DFT results

crystal  system  theory  remark  result
surface decomposition of CH2CH* to C2H2* + H* on the Al termination of NiAl(100)  -  harmonic transition-state theory on r2SCAN+rVV10//rev-vdW-DF2  the same calculation in rev-vdW-DF2 missed its lab check on barriers  log10 of the forward rate constant in s⁻¹ at 200 °C 7.5; log10 of the forward rate constant in s⁻¹ at 300 °C 8.5; log10 of the forward rate constant in s⁻¹ at 400 °C 9.1; log10 k_b (s⁻¹ per site, unit coverages) at 300 °C 5.9
reaction Si2H6* → 2 SiH3* on Si-terminated PtSi(011) (axes b < a < c) precovered with 3.8 CH2CHCH2 per nm²  cell cross-section 1.58 nm^2  harmonic transition-state theory on r2SCAN+rVV10//rev-vdW-DF2  the same calculation in rev-vdW-DF2 missed its lab check on clean surfaces' barriers; the barrier may be too high, as the path starts above the reactants' lowest state  log10 of the forward rate constant in s⁻¹ at 200 °C -2.3; log10 of the forward rate constant in s⁻¹ at 300 °C 0.0; log10 of the forward rate constant in s⁻¹ at 400 °C 1.6; log10 k_b (s⁻¹ per site, unit coverages) at 300 °C -5.1; log10(s_r) at 300 °C, with s_r the reactive sticking coefficient without blocking by the layer -12.1
HfSi(210) surface reaction SiH2Br2* → SiHBr2* + H* (Si-terminated slab, cell edges b < c < a)  -  harmonic transition-state theory on r2SCAN+rVV10//rev-vdW-DF2  the same calculation in rev-vdW-DF2 missed its lab check on barriers; it probably has a faster way to split  log10 of the forward rate constant in s⁻¹ at 200 °C 9.0; log10 of the forward rate constant in s⁻¹ at 300 °C 9.7; log10 of the forward rate constant in s⁻¹ at 400 °C 10.2; log10 k_b (s⁻¹ per site, unit coverages) at 300 °C 8.2; base-10 logarithm of the reactive sticking coefficient at 300 °C 0.0
the reaction CH2CC* → CHCC* + H* on Al/Ru-terminated RuAl(110)  -  harmonic transition-state theory on r2SCAN+rVV10//rev-vdW-DF2  the same calculation in rev-vdW-DF2 missed its lab check on barriers; the slab's lower magnetic state isn't used  log10 of the forward rate constant in s⁻¹ at 200 °C 9.6; log10 of the forward rate constant in s⁻¹ at 300 °C 10.2; log10 of the forward rate constant in s⁻¹ at 400 °C 10.6; log10 k_b (s⁻¹ per site, unit coverages) at 300 °C 6.3
reaction HfBr4* + H* → HfBr3* + HBr* on the Hf/N-terminated HfN(100) surface  -  harmonic transition-state theory on optB88-vdW//rev-vdW-DF2  the same calculation in rev-vdW-DF2 missed its lab check on barriers; freeing the products takes more than this barrier; a reactant or product has no intact minimum  log10 k_fwd (s⁻¹ per site, unit coverages) at 200 °C -21.3; log10 k_fwd (s⁻¹ per site, unit coverages) at 300 °C -15.2; log10 k_fwd (s⁻¹ per site, unit coverages) at 400 °C -10.8
reaction IrO(Cp)* → Ir(Cp)* + O* on Ir(211)  -  harmonic transition-state theory on RPBE//rev-vdW-DF2  an adsorbate's ring lies on the surface, and has nearly left its metal  log10 of the forward rate constant in s⁻¹ at 200 °C 8.6; log10 of the forward rate constant in s⁻¹ at 300 °C 9.3; log10 of the forward rate constant in s⁻¹ at 400 °C 9.8
SiH3N(CH3)2* → N(CH3)2* + SiH3* step on a mixed Ni/Si-terminated NiSi(111) slab carrying 2.6 co-adsorbed PF3 per nm²  cell cross-section 1.16 nm^2  harmonic transition-state theory on RPBE//rev-vdW-DF2  the layer rearranges into a higher form than its reference, and a lower one may exist; an adsorbed state may be short-lived; the saddle has no imaginary mode on a rigid slab; may be too fast, as any rise to the separated fragments isn't counted; the reactant is unbound in this method, so this means little  log10 of the forward rate constant in s⁻¹ at 200 °C 12.4; log10 of the forward rate constant in s⁻¹ at 300 °C 12.6; log10 of the forward rate constant in s⁻¹ at 400 °C 12.6
Ir(CH2CHCH2)* dissociation to Ir* + CH2CHCH2* on the Si-terminated (011) surface of IrSi, axes ordered b < a < c, with a precoverage of 15.3 Si per nm²  cell cross-section 1.57 nm^2  harmonic transition-state theory on RPBE//rev-vdW-DF2  the surface itself rearranges; an adsorbed state may be short-lived; the layer is metastable; no saddle was found on the path  log10 of the forward rate constant in s⁻¹ at 200 °C 7.9; log10 of the forward rate constant in s⁻¹ at 300 °C 8.8; log10 of the forward rate constant in s⁻¹ at 400 °C 9.4; log10 k_b (s⁻¹ per site, unit coverages) at 300 °C 13.1
reaction Rh(EtCp)(cod)* → Rh(cyclo[CCH2CH2CHCHCH2CH2CH])(EtCp)* + H* on Rh(211) precovered with 11.2 H per nm²  1.78 nm² cell, cod: 1,5-cyclooctadiene  harmonic transition-state theory on rev-vdW-DF2  this method missed its lab check on clean surfaces' barriers; an adsorbate's ring lies on the surface, and has nearly left its metal; the barrier may be too high, as the path starts above the reactants' lowest state; may be too fast, as any rise to the separated fragments isn't counted  log10 of the forward rate constant in s⁻¹ at 200 °C 6.4; log10 of the forward rate constant in s⁻¹ at 300 °C 7.5; log10 of the forward rate constant in s⁻¹ at 400 °C 8.3
surface reaction Mo(C6H6)(CO)3* → Mo(cyclo[CCHCHCHCHCH])(CO)3* + H* on Mo(110) with a preadsorbed CO coverage of 9.1 per nm²  cell cross-section 1.75 nm^2  harmonic transition-state theory on rev-vdW-DF2  this method missed its lab check on clean surfaces' barriers; the barrier may be too high, as the path starts above the reactants' lowest state; may be too fast, as any rise to the separated fragments isn't counted  log10 of the forward rate constant in s⁻¹ at 200 °C -14.7; log10 of the forward rate constant in s⁻¹ at 300 °C -9.7; log10 of the forward rate constant in s⁻¹ at 400 °C -6.1
reaction Cu(iPr-amd)* → Cu* + iPr-amd* on Al-terminated θ-CuAl2(001) precovered with 16.4 H per nm²  1.83 nm² cell, iPr-amd: N,N'-diisopropylacetamidinate  harmonic transition-state theory on optB88-vdW//rev-vdW-DF2  the same calculation in rev-vdW-DF2 missed its lab check on clean surfaces' barriers; the surface itself rearranges; the layer rearranges into a higher form than its reference, and a lower one may exist; may include a further rebuilding of the surface; the barrier may be far too high, as the top wasn't joined to the reactant; no saddle, as the path falls straight to the products; may be too fast, as any rise to the separated fragments isn't counted  log10 of the forward rate constant in s⁻¹ at 200 °C -6.5; log10 of the forward rate constant in s⁻¹ at 300 °C -3.3; log10 of the forward rate constant in s⁻¹ at 400 °C -1.0
the reaction W(CH3)6* → W(CH3)5* + CH3* on Si-terminated tetragonal WSi2(112) precovered with 4.8 I per nm²  1.24 nm² cell  harmonic transition-state theory on rev-vdW-DF2  this method missed its lab check on clean surfaces' barriers; the barrier may be too high, as the path starts above the reactants' lowest state; the surface itself rearranges; the layer rearranges into a higher form than its reference, and a lower one may exist; the path may rise further; only an estimate, as no saddle converged; may be too fast, as any rise to the separated fragments isn't counted  log10 of the forward rate constant in s⁻¹ at 200 °C 3.6; log10 of the forward rate constant in s⁻¹ at 300 °C 5.1; log10 of the forward rate constant in s⁻¹ at 400 °C 6.1; log10(s_r) at 300 °C, with s_r the reactive sticking coefficient without blocking by the layer -8.5
the reaction Co(tmeda)Cl2* + B* → Co(tmeda)Cl* + BCl* on Co(0001)  tmeda: tetramethylethylenediamine  harmonic transition-state theory on RPBE//rev-vdW-DF2  a bond is so stretched that an adsorbate may be little more than its pieces; the path may not begin at the reactant's pose; only an estimate, as no saddle converged; further bonds break past the saddle  log10 k_fwd (s⁻¹ per site, unit coverages) at 200 °C 3.4; log10 k_fwd (s⁻¹ per site, unit coverages) at 300 °C 5.1; log10 k_fwd (s⁻¹ per site, unit coverages) at 400 °C 6.3
decomposition of adsorbed Ni(CH3)Cl to adsorbed NiCl and adsorbed CH3 on the Ni(111) surface  -  harmonic transition-state theory on rev-vdW-DF2  this method missed its lab check on barriers  log10 of the forward rate constant in s⁻¹ at 200 °C 8.1; log10 of the forward rate constant in s⁻¹ at 300 °C 8.9; log10 of the forward rate constant in s⁻¹ at 400 °C 9.4; log10 k_b (s⁻¹ per site, unit coverages) at 300 °C 10.3
reaction Ta(NH3)(Cp)* → Ta(NH2)(Cp)* + H* on N-terminated ε-TaN(10-11)  -  harmonic transition-state theory on rev-vdW-DF2  this method missed its lab check on barriers; the barrier may be far too high, as the path may not begin at the reactant's lowest pose  log10 of the forward rate constant in s⁻¹ at 200 °C 6.2; log10 of the forward rate constant in s⁻¹ at 300 °C 7.7; log10 of the forward rate constant in s⁻¹ at 400 °C 8.7; log10 k_b (s⁻¹ per site, unit coverages) at 300 °C -6.0
reaction Ru(Cp)* + H* → Ru* + CpH* on Ru(10-15)  -  harmonic transition-state theory on optB88-vdW//rev-vdW-DF2  the same calculation in rev-vdW-DF2 missed its lab check on barriers; an adsorbate's ring lies on the surface, and has nearly left its metal; the saddle is only one stage's, and another may be higher; the barrier may be far too high, as the path may not begin at the reactant's lowest pose; DFT didn't follow the whole path  log10 k_fwd (s⁻¹ per site, unit coverages) at 200 °C -4.2; log10 k_fwd (s⁻¹ per site, unit coverages) at 300 °C -1.2; log10 k_fwd (s⁻¹ per site, unit coverages) at 400 °C 0.9